TaTe4 (tantalum tetratelluride) (space group P4/ncc), at 300 K by r²SCAN+rVV10 => frequency below which heat is carried in 100 nm grains (50%) 37 cm-1, frequency below which heat is carried in 100 nm grains (90%) 72 cm-1